{"formula": "SnTi2Sr2O8", "sg": "C2/m", "case": "on the lattice of Ca2Ti2SnO8", "xc": "HSE06", "theoretical band gap [eV]": 4.65}
{"formula": "CuAgSeO4", "sg": "I-4", "xc": "r2SCAN", "theoretical band gap [eV]": 0.00}
{"formula": "Al3Fe5", "sg": "Im-3m", "case": "-1% biaxial strain in the (001) plane", "xc": "HSEsol", "theoretical band gap [eV]": 0.00}
{"formula": "Zn3CdSe2Te2", "sg": "R3m", "xc": "DD-r²SCANH", "theoretical band gap [eV]": 1.74}
{"formula": "Ru2Co2Ni5", "sg": "C2/m", "xc": "PBEsol+DMFT", "theoretical band gap [eV]": 0.00}
{"formula": "GeSeO", "sg": "P3_1", "xc": "DD-r²SCANH", "theoretical band gap [eV]": 2.94}
{"formula": "SnAl2S", "sg": "I-42d", "xc": "HSE06", "theoretical band gap [eV]": 1.46}
{"formula": "NiAuSn8", "sg": "C222", "case": "-3% biaxial strain in the (001) plane", "xc": "r2SCAN", "theoretical band gap [eV]": 0.00}
{"formula": "2H-AlCuO2", "sg": "P6_3/mmc", "xc": "HSE06", "theoretical band gap [eV]": 3.48}
{"formula": "Cd2Hg2SeTe3", "sg": "P3m1", "xc": "AM05", "theoretical band gap [eV]": 0.00}
{"formula": "Rb3TeO3F3", "sg": "R3", "xc": "r²SCAN0", "theoretical band gap [eV]": 5.75}
{"formula": "triclinic V2Mg2O7", "case": "-1% uniaxial strain along [010]", "xc": "HSE06", "theoretical band gap [eV]": 4.54}
{"formula": "Zn2Sn2TeSSe2", "sg": "P3m1", "case": "at 4 GPa", "xc": "HSE06", "theoretical band gap [eV]": 0.00}
{"formula": "BiAl2Rb2AsH2", "sg": "Pm", "xc": "N12-SX", "theoretical band gap [eV]": 1.97}
{"formula": "Zr15Ti", "sg": "Pm-3m", "xc": "HSE06", "theoretical band gap [eV]": 0.00}
{"formula": "Sn5InAg", "sg": "P4/mmm", "xc": "HISS+SOC", "theoretical band gap [eV]": 0.00}